Calculated properties

With DFT-r2SCAN, we obtain for Y2Zn4ThO4S5 [P-4m2] a volume of 17.8 Å³ per atom.

With DFT-r2SCAN, we obtain for Mn5Ge3 [P63/mcm] a mean energy of a set of vacancies of 1.05 eV.

Calculations on Mg$_{2}$TiO$_{4}$ (magnesium orthotitanate) [P4$_{1}$22, No. 91] with r2SCAN+U yield a magnetic moment of 0.00 μB per atom.

Calculations on LiZn3InS5 [P1] with r2SCAN+rVV10 yield a shear modulus of 27 GPa and a Young's modulus of 71 GPa.

With r2SCAN+rVV10, we obtain for Cd$_{3}$ZnTe$_{4}$ [P3m1, No. 156] a theoretical band gap of 1.19 eV.

With DFT-PBEsol, we obtain for La3Al [I4/mmm] a volume of 28.7 Å³ per atom.

With DFT-r2SCAN, we obtain for LiGaVO$_{4}$ [Imma, No. 74] a density of 4.49 g/cm³, an energy above competing phases of 90 meV/atom and a cohesive energy of 5.26 eV/atom.

Calculations on FeCoB8 [Fdd2] with DFT-r2SCAN yield a volume of 7.2 Å³ per atom.

Calculations on a neutral Fe vacancy defect (Vac$_\text{Fe}$) in Fe$_{2}$Pd$_{6}$B [Fm$\bar{3}$m, No. 225] (Fe-rich) with DFT-r2SCAN yield a formation energy of 0.67 eV.

Calculations on Sr$_{2}$AlCrO$_{5}$ [Ima2, No. 46] with DFT-r2SCAN yield a magnetic moment of 0.00 μB per atom.

With DFT-r2SCAN, we obtain for Re$_{5}$RuN$_{2}$ [P2/m, No. 10] a bulk modulus of 396 GPa.

With r2SCAN+rVV10, we obtain for Sc$_{3}$HfC$_{3}$ [Pm$\bar{3}$m, No. 221] a formation energy of -0.70 eV per atom.

Calculations on TiAl$_{4}$C$_{4}$ [P$\bar{3}$m1, No. 164] with DFT-r2SCAN yield a density of 3.39 g/cm³, an energy above competing phases of 63 meV/atom, a cohesive energy of 5.83 eV/atom and a states at Fermi level of 0.17 per eV per atom.

With DFT-r2SCAN, we obtain for a neutral O vacancy in KSr15MgAl7Nb8O48 [R3m] (O-rich) a formation energy of 0.35 eV.

Calculations on GaAlGe$_{2}$Se$_{2}$ [R3m, No. 160] (start: r²SCAN) with GW (G0W0 from r2SCAN) yield a theoretical band gap of 1.55 eV.

With DFT-r2SCAN, we obtain for the (100) surface of Pd3Au3Zn2Al4 [Immm] a work function of 4.82 eV.

Calculations on a (100) slab of MnFe$_{2}$Al$_{2}$ [Cmmm, No. 65] with DFT-r2SCAN yield a surface energy of 1.60 J/m².

With DFT-HSE06, we obtain for Zn$_{2}$ZrTiN$_{4}$ [Pc, No. 7] a volume of 12.1 Å³ per atom.

Calculations on the (02-21) surface of LiTa3Os4 [R-3m] with DFT-r2SCAN yield a surface energy of 3.32 J/m².

With r2SCAN+rVV10, we obtain for Cd$_{13}$TeS$_{12}$ [R$\bar{3}$, No. 148] a magnetic moment of 0.00 μB per atom.

Calculations on the (311) surface of Fe6Al2C [Fm-3m] with DFT-r2SCAN yield a work function of 4.44 eV.

With a hydrogen-like model (on r2SCAN+rVV10's band mass), we obtain for F on the S site (F$_\text{S}$) in Mg$_{4}$Sc$_{5}$In$_{3}$S$_{16}$ [P1, No. 1] (remark: a hydrogen-like estimate) a defect's deepest level by HSE06, from the nearer band edge of 0.03 eV and a F's donor level below the conduction-band bottom, by HSE06 of 0.03 eV.

With DFT-r2SCAN, we obtain for the H interstitial (H$_\text{i}$) in ZrZnGa$_{2}$ [P4/mmm, No. 123] a binding energy of one added H atom of -0.88 eV, a volume that one added H atom takes up of 4.7 Å³ and a change of the cell's net moment with one H atom added of 0.00 μB.

Calculations on MgZn$_{2}$Te$_{3}$ [I$\bar{4}$m2, No. 119] with DFT-r2SCAN yield an electronic permittivity by r2SCAN of 6.73.

With DFT-HSE06, we obtain for Hg8Cd7PdO16 [P21/c] (no spin) a theoretical band gap of 1.37 eV.

With DFT-PBEsol, we obtain for CsRb$_{3}$InHf$_{2}$ZrSbO$_{12}$ [P1, No. 1] a shear modulus of 27 GPa and a Young's modulus of 71 GPa.

With DFT-r2SCAN, we obtain for a (201) slab of PtHg [P4/mmm, No. 123] a surface energy of 0.82 J/m².

With r2SCAN+rVV10, we obtain for a (103) slab of Al$_{2}$SbAs [I$\bar{4}$2d, No. 122] a surface energy of 1.01 J/m².

Calculations on LiGaAl$_{2}$O$_{2}$N$_{2}$ [Pmc2$_{1}$, No. 26] with DFT-HSE06 yield a theoretical band gap of 4.66 eV.

With DFT-r2SCAN, we obtain for a (111) slab of Hf$_{3}$InN [Pm$\bar{3}$m, No. 221] a surface energy of 1.53 J/m².

With DFT-HSE06, we obtain for Mg5Bi2Te2 [P42/nmc] a theoretical least direct gap of 1.28 eV and a theoretical band gap with spin-orbit coupling of 1.02 eV.

Calculations on a (331) slab of ThScCu$_{4}$ [F$\bar{4}$3m, No. 216] with DFT-r2SCAN yield a surface energy of 1.41 J/m².